N3Sr2V (C2/c), vacancy on the vanadium sublattice
functional: r²SCAN with HSE06 band edges
unpaired electrons (charge -1): 2

YB3O6 (yttrium metaborate) (Ibam), zirconium dopant on an yttrium site
functional: r²SCAN with HSE06 band edges
unpaired electrons (charge -1): 2

monoclinic double perovskite InNbO6Sr2, vacancy on the niobium sublattice
functional: r²SCAN with HSE06 band edges
unpaired electrons (charge +3): 2
unpaired electrons (charge +2): 1
unpaired electrons (charge +1): 0.00
unpaired electrons (charge -1): 0.00

β-dimagnesium diphosphate (C2/m), copper dopant on a magnesium site
functional: r²SCAN with HSE06 band edges
unpaired electrons (charge +1): 2

AsBaLi (P-6m2), barium interstitial
functional: r²SCAN+rVV10 with HSE06 band edges
remark: further charges may be stable
unpaired electrons (charge 0): 0.00

double perovskite strontium yttrium tantalate, vacancy on the tantalum sublattice
functional: r²SCAN with HSE06 band edges
unpaired electrons (charge +1): 2

monazite-type BiPO4 (P21/c), interstitial O
functional: r²SCAN with HSE06 band edges
unpaired electrons (charge +2): 0.00
unpaired electrons (charge +1): 1
unpaired electrons (charge 0): 0.00
unpaired electrons (charge -2): 0.00

N3ScY2 (P-3m1), vacancy on the yttrium sublattice
functional: r²SCAN with HSE06 band edges
unpaired electrons (charge +3): 0.00
unpaired electrons (charge +2): 1
unpaired electrons (charge -3): 0.00

Ca5MgTe6 (C2/m), calcium interstitial
functional: r²SCAN+rVV10 with HSE06 band edges
remark: further charges may be stable
unpaired electrons (charge +2): 0.00
unpaired electrons (charge +1): 1

tetragonal double perovskite barium yttrium tantalate, barium-on-yttrium antisite defect
functional: r²SCAN with HSE06 band edges
unpaired electrons (charge +2): 1

R-niobia, hafnium dopant on a niobium site
functional: r²SCAN with HSE06 band edges
unpaired electrons (charge +1): 0.00

ordered Ga1.5Al0.5O3 (P-1), oxygen interstitial
functional: r²SCAN with HSE06 band edges
unpaired electrons (charge +2): 2

Na2O7P2Pd (C2/c), palladium-on-sodium antisite defect
functional: r²SCAN with HSE06 band edges
remark: further charges may be stable
unpaired electrons (charge +1): 2
unpaired electrons (charge -1): 2

double perovskite Ba2O6SbSc, vacancy on the antimony sublattice
functional: r²SCAN with HSE06 band edges
unpaired electrons (charge +3): 2

orthorhombic zinc silicon nitride (Pna21), nitrogen interstitial
functional: r²SCAN with HSE06 band edges
unpaired electrons (charge -3): 0.00

MgTe2O5 (Pbcn), interstitial Mg
functional: r²SCAN with HSE06 band edges
remark: further charges may be stable
unpaired electrons (charge +2): 0.00
unpaired electrons (charge +1): 1
unpaired electrons (charge 0): 0.00

Ba3(AsO4)2 (R-3m), As vacancy
functional: r²SCAN with HSE06 band edges
unpaired electrons (charge +3): 4
unpaired electrons (charge 0): 1

B6F2O11Sr3 (P21), oxygen-on-fluorine antisite defect, on the 2a site, fractional coordinates 0.34, 0.44, 0.9
functional: r²SCAN with HSE06 band edges
unpaired electrons (charge 0): 1
unpaired electrons (charge -1): 0.00

ordered W0.5Mo0.5O3 (Amm2), nickel dopant on a tungsten site
functional: r²SCAN with HSE06 band edges
unpaired electrons (charge 0): 2

AlTaO4 (I41md), Ta vacancy
functional: r²SCAN with HSE06 band edges
unpaired electrons (charge +3): 2

α-quartz-type GaAsO4 (P3121), interstitial O
functional: r²SCAN with HSE06 band edges
unpaired electrons (charge +1): 1

MgCN2 (magnesium carbodiimide) (R-3m), cerium dopant on a magnesium site
functional: r²SCAN with HSE06 band edges
unpaired electrons (charge 0): 2

27R-carborundum (R3m), vacancy on the silicon sublattice, on the 3a site, fractional coordinates 0, 0, 0.44
functional: r²SCAN with HSE06 band edges
unpaired electrons (charge 0): 2

ordered Mg0.5Hg0.25Cd0.25S (I-42m), nitrogen dopant on a sulfur site
functional: r²SCAN with HSE06 band edges
unpaired electrons (charge 0): 1

triclinic disilver dimolybdate, oxygen interstitial
functional: r²SCAN with HSE06 band edges
unpaired electrons (charge +2): 2

Zn2SiO4 (zinc orthosilicate) (I-42d), vacancy on the zinc sublattice
functional: r²SCAN with HSE06 band edges
remark: further charges may be stable
unpaired electrons (charge +2): 0.00

2H-BaNiO3 (P63/mmc), Ba on Ni's site
functional: r²SCAN with HSE06 band edges
unpaired electrons (charge +2): 2

BaHfN2 (P4/nmm), Hf vacancy
functional: r²SCAN with HSE06 band edges
unpaired electrons (charge 0): 2

B8 baria, carbon dopant on an oxygen site
functional: r²SCAN with HSE06 band edges
unpaired electrons (charge +2): 2

As2K4Zn (R-3m), zinc-on-potassium antisite defect, 6c site (0, 0, 0.38)
functional: r²SCAN+rVV10 with HSE06 band edges
remark: further charges may be stable
unpaired electrons (charge +1): 0.00
unpaired electrons (charge 0): 1

Mg2O8Ti3 (P63mc), oxygen interstitial
functional: r²SCAN with HSE06 band edges
remark: further charges may be stable
unpaired electrons (charge +4): 2

CH10AlFN2O6P2 (Cmcm), silicon dopant on an aluminum site
functional: r²SCAN+rVV10 with HSE06 band edges
unpaired electrons (charge +1): 0.00
unpaired electrons (charge 0): 1
unpaired electrons (charge -1): 0.00